DFT results

PtAsP (#198); DFT-r2SCAN; P 3p orbital occupancy per atom: 3.5; centre of gravity of the occupied P 3p states with respect to the top of the valence band: -4.07 eV